DFT results

ZrO2, sheet by DFT (r2SCAN) => mean in-plane stiffness (2D Young's modulus) 159.6 N/m
Cl1 Sb1 Te1, two-dimensional (2D) nanosheet by DFT-LDA => mean in-plane stiffness (2D Young's modulus) 32.44 N/m
I1 N1 Zr1, two-dimensional (2D) nanosheet by DFT (r2SCAN) => mean in-plane stiffness (2D Young's modulus) 154.3 N/m
Bi1 Cl1 O1, two-dimensional (2D) nanosheet by SevenNet-0 (machine-learned potential) => mean in-plane stiffness (2D Young's modulus) 74.06 N/m
Se1 Te1 W1, two-dimensional (2D) nanosheet by PET-OMat-S (machine-learned potential) => mean in-plane stiffness (2D Young's modulus) 90.71 N/m
B3 Ga1 N2 P2, two-dimensional (2D) nanosheet by PET-OMat-S (machine-learned potential) => mean in-plane stiffness (2D Young's modulus) 171.2 N/m
Bi1 Br1 O1, two-dimensional (2D) nanosheet by DFT (PBEsol) => mean in-plane stiffness (2D Young's modulus) 87.35 N/m
Br3 In2 P3 Si2, two-dimensional (2D) nanosheet by DFT (PBEsol) => mean in-plane stiffness (2D Young's modulus) 47.31 N/m
As1 Cl1 Te1, two-dimensional (2D) nanosheet by PET-OMat-S (machine-learned potential) => mean in-plane stiffness (2D Young's modulus) 38.89 N/m
NpSO5, sheet by MACE-MPA-0+D3(BJ) (machine-learned potential) => mean in-plane stiffness (2D Young's modulus) 34.73 N/m
Ce1 I1 N1, two-dimensional (2D) nanosheet by DFT (PBEsol) => mean in-plane stiffness (2D Young's modulus) 117.1 N/m
F1 I1 Pb1, two-dimensional (2D) nanosheet by DFT (r2SCAN) => mean in-plane stiffness (2D Young's modulus) 46.72 N/m
Se2 Zr1, two-dimensional (2D) nanosheet by GFN1-xTB (tight binding) => mean in-plane stiffness (2D Young's modulus) 44.80 N/m